Relaxed structures from a DFT study of the gas-phase oxidative addition CoH(PF3)3 + SiH2Cl2 → CoH(SiH2Cl)Cl(PF3)3

They can include metastable forms and fragments. Learned potentials proposed many of the starting structures.

A free molecule (2 Cl, 1 Co, 9 F, 3 H, 3 P and 1 Si atoms, singlet), relaxed in ωB97X-D3(BJ):
19
pbc="F F F"
Co 0.294 -0.357 -0.121
Cl 1.108 -1.612 -1.82
F -1.446 -1.967 1.929
P -1.001 -1.877 0.445
F -0.46 -3.314 0.28
F -2.376 -2.042 -0.252
F 2.423 1.409 1.329
P 2.094 0.644 0.014
F 3.376 -0.209 -0.089
F 2.445 1.759 -1.009
F -1.52 1.942 -1.448
P -0.698 0.645 -1.702
F -1.752 -0.161 -2.496
F 0.183 1.172 -2.86
H 1.008 -1.061 0.965
Si -0.589 1.007 1.431
H -0.189 0.64 2.807
H -0.239 2.429 1.196
Cl -2.662 0.952 1.401

A free molecule (2 Cl, 1 Co, 9 F, 3 H, 3 P and 1 Si atoms, singlet), relaxed in ωB97X-D3(BJ):
19
pbc="F F F"
Co 0.082 0.074 -0.277
Cl 0.585 1.876 -1.501
F -2.037 -0.157 -2.657
P -0.8 -0.832 -1.997
F 0.105 -0.951 -3.252
F -1.328 -2.302 -1.944
F -2.267 0.825 1.723
P -1.335 1.361 0.588
F -0.848 2.658 1.278
F -2.42 1.965 -0.341
F -0.122 -1.148 2.611
P -0.183 -1.438 1.093
F -1.568 -2.149 1.057
F 0.735 -2.677 1.003
H 1.415 -0.536 -0.58
Si 2.088 0.811 0.498
H 1.815 2.074 1.213
H 3.177 0.982 -0.48
Cl 2.904 -0.434 1.965
